Simulation summary

## Sc₆As₂Te₃Se in No. 12
r2SCAN results
remark: metallic, and in good metals electrons carry most of the heat
Pugh ratio (K/G): 1.56
longitudinal sound velocity: 5.18 km s⁻¹
v_t: 3.05 km s⁻¹
average acoustic velocity: 3.38 km s⁻¹
θ_Debye: 354 K
minimum lattice contribution to the thermal conductivity: 0.78 W/mK

## Ta₂NbAu₂ in No. 139
r2SCAN results
remark: metallic, and in good metals electrons carry most of the heat
Pugh ratio (K/G): 2.88
longitudinal sound velocity: 4.31 km s⁻¹
v_t: 2.10 km s⁻¹
average acoustic velocity: 2.36 km s⁻¹
θ_Debye: 270 K
minimum lattice contribution to the thermal conductivity: 0.70 W/mK

## Y4CoPt3 in Pmm2
r2SCAN results
remark: metallic, and in good metals electrons carry most of the heat
Pugh ratio (K/G): 3.41
longitudinal sound velocity: 3.73 km s⁻¹
v_t: 1.71 km s⁻¹
average acoustic velocity: 1.93 km s⁻¹
θ_Debye: 205 K
minimum lattice contribution to the thermal conductivity: 0.51 W/mK

## pucherite (BiVO₄)
r2SCAN results
Pugh ratio (K/G): 2.40
longitudinal sound velocity: 4.52 km s⁻¹
v_t: 2.34 km s⁻¹
average acoustic velocity: 2.62 km s⁻¹
θ_Debye: 329 K
minimum lattice contribution to the thermal conductivity: 0.91 W/mK

## TbAl in No. 57
r2SCAN results
remark: metallic, and in good metals electrons carry most of the heat
Pugh ratio (K/G): 1.44
longitudinal sound velocity: 4.45 km s⁻¹
v_t: 2.68 km s⁻¹
average acoustic velocity: 2.96 km s⁻¹
θ_Debye: 308 K
minimum lattice contribution to the thermal conductivity: 0.67 W/mK

## Hf3Ta2Ga3 in P63/mcm
r2SCAN results
remark: metallic, and in good metals electrons carry most of the heat
Pugh ratio (K/G): 1.57
longitudinal sound velocity: 4.77 km s⁻¹
v_t: 2.80 km s⁻¹
average acoustic velocity: 3.10 km s⁻¹
θ_Debye: 351 K
minimum lattice contribution to the thermal conductivity: 0.83 W/mK

## Nd3Co3Ga in Cmcm
r2SCAN results
remark: metallic, and in good metals electrons carry most of the heat
Pugh ratio (K/G): 3.78
longitudinal sound velocity: 3.49 km s⁻¹
v_t: 1.54 km s⁻¹
average acoustic velocity: 1.74 km s⁻¹
θ_Debye: 188 K
minimum lattice contribution to the thermal conductivity: 0.48 W/mK

## V₅Ga₃ in No. 140
r2SCAN results
remark: metallic, and in good metals electrons carry most of the heat
Pugh ratio (K/G): 1.44
longitudinal sound velocity: 6.11 km s⁻¹
v_t: 3.67 km s⁻¹
average acoustic velocity: 4.06 km s⁻¹
θ_Debye: 500 K
minimum lattice contribution to the thermal conductivity: 1.3 W/mK

## ordered Na₀.₅Li₁.₅Ge in No. 62
r2SCAN results
remark: metallic, and in good metals electrons carry most of the heat
Pugh ratio (K/G): 1.24
longitudinal sound velocity: 4.72 km s⁻¹
v_t: 2.94 km s⁻¹
average acoustic velocity: 3.24 km s⁻¹
θ_Debye: 368 K
minimum lattice contribution to the thermal conductivity: 0.86 W/mK

## Na₃TlO₂ in No. 62
r2SCAN results
Pugh ratio (K/G): 1.51
longitudinal sound velocity: 4.00 km s⁻¹
v_t: 2.37 km s⁻¹
average acoustic velocity: 2.63 km s⁻¹
θ_Debye: 304 K
minimum lattice contribution to the thermal conductivity: 0.74 W/mK

## V6AuSn in Pm-3
r2SCAN results
remark: metallic, and in good metals electrons carry most of the heat
Pugh ratio (K/G): 1.83
longitudinal sound velocity: 5.19 km s⁻¹
v_t: 2.92 km s⁻¹
average acoustic velocity: 3.24 km s⁻¹
θ_Debye: 390 K
minimum lattice contribution to the thermal conductivity: 1.0 W/mK

## MnAu₆In in No. 12
r2SCAN results
remark: metallic, and in good metals electrons carry most of the heat
Pugh ratio (K/G): 6.06
longitudinal sound velocity: 3.16 km s⁻¹
v_t: 1.16 km s⁻¹
average acoustic velocity: 1.32 km s⁻¹
θ_Debye: 151 K
minimum lattice contribution to the thermal conductivity: 0.45 W/mK